Simulation summary

We ran r2SCAN+SOC on ThAu2Si2 (space group I4/mmm) and found that its density of states within about 0.2 eV of the Fermi level is 0.283 states/eV per atom.
When a Cd2MgSSe2(100) slab (space group Imm2) (12.6 Å slab) is calculated with PET-MAD-S 1.6 (machine-learned potential), the surface energy is 0.5 J/m2.
When a Sn2In3Au3(110) slab (space group Pmm2) (9.5 Å slab) is calculated with EV93, the work function is 3.7 eV.
We ran DFT (PBEsol) on neutral fluorine at an interstitial site in ordered Cd0.5Zn0.5S0.125Se0.875 (space group P3m1) (48 atoms per supercell, pure elements as reference) and found that its formation energy is -1.7 eV.
We ran HISS on a NiCo2B(100) slab (space group I-4) (8.4 Å slab) and found that its density of states within about 0.2 eV of the Fermi level is 0.166 states/eV per atom, its spin polarisation near the Fermi level is 30.94 % and its largest spin moment on one atom is 2.161 μB.
When Ca6LiNa2N3Te3 (space group C2/m) is calculated with HSE06 hybrid DFT, the energy of mixing from LiCa2NTe and NaCa2NTe in the P4/mmm structure is 1.479 meV/atom.
We ran HSE06 hybrid DFT on a neutral Na vacancy in NaLi2LaBi2 (space group C2/m) (24-atom cell) and found that its calculated widest gap near the Fermi level is 0.559 eV and its calculated gap between filled and empty levels is 0.000 eV.
We ran r2SCAN+rVV10 on a Fe2La2P2N(110) slab (space group C2/m) (6.9 Å slab) (remark: doubtful: it includes the strain energy of another functional's geometry) and found that its surface energy is 1.6 J/m2.
When neutral germanium on the sulfur site (site 1 of 3) in ordered GeS0.375Te0.625 (space group Pm) (32 atoms per supercell, pure elements as reference) is calculated with r2SCAN meta-GGA (remark: doubtful: it includes the strain energy of another functional's geometry), the formation energy is 1.4 eV.
When PdRhScY (space group Imm2) is calculated with PET-MAD-S 1.6 (machine-learned potential), the elastic Debye temperature is 259.4 K.
When a neutral bismuth-site vacancy in BiAlSr2O6 (space group P21/c) (40 atoms per supercell, pure elements as reference) is calculated with r2SCAN meta-GGA (remark: doubtful: two programs disagree under PBEsol), the formation energy is 9.0 eV.
We ran HSE06 hybrid DFT on the (101) surface of Nb4VGa3 (space group I4/mcm) (4.4 Å film) and found that its density of states within about 0.2 eV of the Fermi level is 0.497 states/eV per atom.
When a neutral C vacancy in Hf4CN3 (space group P4/mmm) (32-atom cell) is calculated with r2SCAN meta-GGA, the density of states within about 0.4 eV of the Fermi level is 0.273 states/eV per atom.
When Ru substituting for Co (12-fold site) in Co2Al5 (space group P63/mmc) (1 in 8) is calculated with DFT-LDA (remark: doubtful: it includes the strain energy of another functional's geometry), the substitution energy is -0.2 eV.
When TaBa2S2Se2 (space group I4/mmm) is calculated with DFT (PBEsol), the bulk modulus is 66 GPa.
When NiScSi3 (space group Cmmm) is calculated with SevenNet-0 (machine-learned potential), the formation energy is -0.7 eV/atom.
We ran SCAN on the (110) surface of RbAuC2 (space group P4/mmm) (6.3 Å film) (remark: doubtful: it includes the strain energy of another functional's geometry) and found that its surface energy is 0.2 J/m2.
When ScHfZr2 (space group P4/mmm) is calculated with vdW-DF-cx, the density of states within about 0.4 eV of the Fermi level is 1.452 states/eV per atom.
We ran WC on a neutral arsenic-site vacancy in Ga4NP2As (space group P-4m2) (32-atom simulation cell) and found that its calculated gap between filled and empty levels is 0.000 eV.
We ran DFT (PBEsol) on tellurium on the sulfur site (site 3 of 4) in In5S7 (space group C2/m) (1-in-21 replacement) and found that its substitution energy is 0.8 eV.
We ran r2SCAN0 on boron on the carbon site in KCN6O2 (space group P-1) (1-in-4 replacement) (remark: doubtful) and found that its calculated widest gap near the Fermi level is 2.622 eV.
When WNb3 (space group R-3m) is calculated with HSE06 hybrid DFT, the density of states within about 0.4 eV of the Fermi level is 0.941 states/eV per atom.
When cadmium on the gallium site in GaMn4Hf (space group F-43m) (1-in-4 replacement) is calculated with r2SCAN meta-GGA (remark: doubtful: the cells may be in different spin or electronic states, so their differences needn't come from the stated change), the density of states within about 0.4 eV of the Fermi level is 0.841 states/eV per atom, the spin polarisation near the Fermi level is -24.05 %, the net spin moment of the cell is 23.01 μB and the largest spin moment on one atom is 3.142 μB.
When the (110) surface of MgYPdAg (space group F-43m) (21.6 Å film) is calculated with HSE03, the density of states within about 0.2 eV of the Fermi level is 0.595 states/eV per atom.